Zr2Ti2CuAg (Pm) by PET-OMat-S (machine-learned potential) → enthalpy of mixing ΔH_mix from the I4mm end members ZrTiAg and ZrTiCu 22.44 meV per atom
SrGeN2 (P21/c), neutral interstitial germanium (Ge_{i}), 32-atom cell by HSE06 → max. displacement of host atoms 1.282 angstrom
Pd8Cu (I4/mmm) by PBEsol → cell volume per atom 14 Å³/atom
Ca2Cu3O5 (Cmmm), (100) surface, 5.8 Å film by r2SCAN → nearest-neighbor distance averaged over all atoms 1.979 angstrom, slab thickness d between the centres of the outermost atoms 3.910 angstrom, shortest interatomic distance 1.855 angstrom
ScPd2Cu, (100) film, about 10 Å thick ({110} on the underlying tetragonal axes) by HSE06 → theoretical energy band gap 0.0 eV
MgCd3HgTe5 (Cm) by HSE06 → theoretical energy band gap 1.4 eV
BaAl2Sn2 (I4/mmm) by r2SCAN → mean density of states in a window of roughly ±0.4 eV centred on EF 0.311 states/eV per atom
Hf2PSe2 (R-3m), molybdenum atom occupying a hafnium lattice site (Mo_{Hf}), 1 in 14 by r2SCAN+D3(BJ) → lattice parameter a 3.689 angstrom, lattice parameter c 27.53 angstrom, average bond length at the dopant site (6 nearest neighbors) 2.582 angstrom, volume change per atom -0.586 %
Hf3BSe3 (P21/m), neutral boron-site vacancy (V_{B}), 28-atom cell by PBEsol → mean density of states in a window of roughly ±0.4 eV centred on EF 0.296 states/eV per atom
Cu2ZnSiO4 (C2/m), (010) surface, 5.6 Å film by r2SCAN → surface formation energy 0.5 J/m²
SnTiO3 (P21/m), (010) facet, 3.7 Å film by PBEsol → electron affinity χ 3.3 eV
Zr5Ti3N4 (Pmm2), neutral oxygen interstitial defect (O_{i}), 36-atom cell by r2SCAN → max. displacement of host atoms 0.159 angstrom